formula & system & method & remark & energy of the segregated solute minus that of the solute on a substitutional site in bulk NiSi$_{2}$ [eV] \\
\hline
S substituting for Ni at the Σ5 (210)[001] symmetric tilt grain boundary in fluorite NiSi2 & substituting on the most open Ni site, one solute atom per 1.30 nm² & DFT-r2SCAN & not checked against measurements; the solute relaxes over 1 Å off that site & -2.66 \\